a-SiO2 terminated by OH at an areal density of 4.1 nm⁻², band of the antisymmetric C-H stretch of CH3 bonded to O (6 modes per cell) at the reacting site after the step O-H* + Si(nPr)(OMe)3 → O-Si(OMe)3* + C3H8, computational cell 1.5 nm² in area by rev-vdW-DF2 (remark: not checked against measurements; one small patch, and a learned potential made the glass; the product may have lower forms) -> IR intensity per cell with the field normal to the surface 29 km/mol